Simulation summary

[PBEsol on HSE06 geometries] monoclinic ZrO2 (space group P21/c), Ge on Zr's site next to Ta on Zr's site, charge 0, spin 1/2, about C1 symmetry, nucleus: Zr with 7 O at 2.05 to 2.28 Å, 3.65 Å from the atom with the most spin (remark: hardly checked against measurements for such a metal; this charge is never the stable one; the isotropic part lacks core polarization): Zr-91 spin-dipolar hyperfine constant A_dip (A∥ = A_iso + 2A_dip) = -1.55 MHz